GeP3 (R-3m), (0001) surface | r²SCAN+D4 | γ_surf 0.3 J/m^2
ZnAlBO4 (Pnma), (010) surface | PBEsol | γ_surf 1.0 J/m^2
CsScTe2 (R-3m), temperature: 900, bands: hse06, carriers: electrons, doping: 19 | strained cells' levels (r²SCAN, without spin-orbit coupling) | deformation potential Ξ of the conduction band 2.0 eV
Sr₄TiTa₃O₁₂ (P4/mcc) | r²SCAN | theoretical density 7.32 g/cm3 | decomposition energy ΔEd (compound minus competing phases) 31 meV/atom | E_coh per atom 6.73 eV atom⁻¹ | N(EF) 0.17 per eV per atom